Calculated properties

Formula & Symmetry & Case & Method & Distance from the B atom to its nearest neighbour, Al (charge 0) [Å] & Displacement of the B atom from the lattice site (charge 0) [Å] & Distance from the B atom to its nearest neighbour, Al (charge -1) [Å] & Displacement of the B atom from the lattice site (charge -1) [Å] & Distance from the B atom to its nearest neighbour, Al (charge -2) [Å] & Displacement of the B atom from the lattice site (charge -2) [Å] \\
\hline
indium aluminum arsenide InAl$_{3}$As$_{4}$ & #215 & boron-on-arsenic substitution, chemically ordered alloy & HSE06 & 2.14 & 0.32 & 2.13 & 0.09 & 2.09 & 0.03 \\